DFT results

the homogeneous gas reaction in which ScH2Br and BH3 swap ligands to yield ScH3 and BH2Br was studied in ωB97X-D3(BJ), where its Sc-H distance (new bond in the first product) equals 1.82 Å, its Sc-H Mayer bond order (new bond in the first product) equals 0.96, its Hirshfeld charge on the Sc in the first product equals 0.73 e, its B-Br distance (new bond in the second product) equals 1.89 Å, its B-Br Mayer bond order (new bond in the second product) equals 1.34 and its Hirshfeld charge on the B in the second product equals 0.15 e.